With r2SCAN+rVV10, we obtain for C4H10BClN2O (P-1) a 44 component of the elastic stiffness tensor in Voigt notation of 8.7 GPa, a 55 component of the elastic stiffness tensor in Voigt notation of 5.8 GPa, a 66 component of the elastic stiffness tensor in Voigt notation of 9.1 GPa, a 14 component of the elastic stiffness tensor in Voigt notation of 1.5 GPa, a 15 component of the elastic stiffness tensor in Voigt notation of 2.8 GPa and a 16 component of the elastic stiffness tensor in Voigt notation of 1.3 GPa.

Calculations on Cu2SiSe2S (Cmc21) with r2SCAN meta-GGA yield a 11 component of the elastic stiffness tensor in Voigt notation of 121 GPa, a 12 component of the elastic stiffness tensor in Voigt notation of 58.3 GPa, a 13 component of the elastic stiffness tensor in Voigt notation of 43.4 GPa, a 22 component of the elastic stiffness tensor in Voigt notation of 125 GPa, a 23 component of the elastic stiffness tensor in Voigt notation of 44.3 GPa and a 33 component of the elastic stiffness tensor in Voigt notation of 154 GPa.

With r2SCAN meta-GGA, we obtain for Y5ScSe6 (C2/m) a 46 component of the elastic stiffness tensor in Voigt notation of 34.3 GPa.

With r2SCAN meta-GGA, we obtain for MgIr2O6 (P42/mnm) a 11 component of the elastic stiffness tensor in Voigt notation of 273 GPa, a 12 component of the elastic stiffness tensor in Voigt notation of 205 GPa, a 13 component of the elastic stiffness tensor in Voigt notation of 164 GPa, a 33 component of the elastic stiffness tensor in Voigt notation of 452 GPa, a 44 component of the elastic stiffness tensor in Voigt notation of 109 GPa and a 66 component of the elastic stiffness tensor in Voigt notation of 207 GPa.

Calculations on Ca6SeS5 (C2/m) with r2SCAN meta-GGA yield a 44 component of the elastic stiffness tensor in Voigt notation of 48.0 GPa, a 55 component of the elastic stiffness tensor in Voigt notation of 48.1 GPa, a 66 component of the elastic stiffness tensor in Voigt notation of 41.4 GPa, a 15 component of the elastic stiffness tensor in Voigt notation of -9.2 GPa, a 25 component of the elastic stiffness tensor in Voigt notation of 9.2 GPa and a 35 component of the elastic stiffness tensor in Voigt notation of 0.0 GPa.

Calculations on CoC8O4F4·4H2O (P-1) with r2SCAN+U+rVV10 yield a 11 component of the elastic stiffness tensor in Voigt notation of 50.9 GPa, a 12 component of the elastic stiffness tensor in Voigt notation of 26.0 GPa, a 13 component of the elastic stiffness tensor in Voigt notation of 33.0 GPa, a 22 component of the elastic stiffness tensor in Voigt notation of 52.3 GPa, a 23 component of the elastic stiffness tensor in Voigt notation of 23.6 GPa and a 33 component of the elastic stiffness tensor in Voigt notation of 64.9 GPa.

Calculations on Ti2Ir5Si (Pbam) with r2SCAN meta-GGA yield a 44 component of the elastic stiffness tensor in Voigt notation of 178 GPa, a 55 component of the elastic stiffness tensor in Voigt notation of 184 GPa and a 66 component of the elastic stiffness tensor in Voigt notation of 129 GPa.

With r2SCAN meta-GGA, we obtain for ordered Hf0.5Ti0.5Si (Pmn21) a 11 component of the elastic stiffness tensor in Voigt notation of 276 GPa, a 12 component of the elastic stiffness tensor in Voigt notation of 118 GPa, a 13 component of the elastic stiffness tensor in Voigt notation of 82.6 GPa, a 22 component of the elastic stiffness tensor in Voigt notation of 244 GPa, a 23 component of the elastic stiffness tensor in Voigt notation of 82.8 GPa and a 33 component of the elastic stiffness tensor in Voigt notation of 327 GPa.

Calculations on Hf4PdZn (Cmmm) with r2SCAN meta-GGA yield a 44 component of the elastic stiffness tensor in Voigt notation of 76.7 GPa, a 55 component of the elastic stiffness tensor in Voigt notation of 72.2 GPa and a 66 component of the elastic stiffness tensor in Voigt notation of 76.1 GPa.

With r2SCAN meta-GGA, we obtain for Gd3TaO7 (P-1) a 45 component of the elastic stiffness tensor in Voigt notation of 7.0 GPa, a 46 component of the elastic stiffness tensor in Voigt notation of -1.9 GPa and a 56 component of the elastic stiffness tensor in Voigt notation of 5.2 GPa.

Calculations on C27H29NO6S (P1) with r2SCAN+rVV10 yield a 45 component of the elastic stiffness tensor in Voigt notation of 1.1 GPa, a 46 component of the elastic stiffness tensor in Voigt notation of 1.2 GPa and a 56 component of the elastic stiffness tensor in Voigt notation of 0.3 GPa.

With r2SCAN meta-GGA, we obtain for LaSc(BO3)2 (R-3) a 15 component of the elastic stiffness tensor in Voigt notation of -20.0 GPa.